First-principles data

Cu2HfSc3 in P4/mmm
functional: SG4
near-Fermi-level density of states (DOS, window half-width ≈ 0.4 eV): 1.007 states/eV per atom

β-diniobium carbide in P-31m
functional: GGA-PBEsol
near-Fermi-level density of states (DOS, window half-width ≈ 0.4 eV): 0.497 states/eV per atom
maximum phonon frequency at Γ (simulation cell): 663.7 cm⁻¹

NiGe in Pm-3m
functional: LDA
near-Fermi-level density of states (DOS, window half-width ≈ 0.4 eV): 0.482 states/eV per atom

Al3N2P in P3m1
functional: optB88-vdW
near-Fermi-level density of states (DOS, window half-width ≈ 0.4 eV): 0.047 states/eV per atom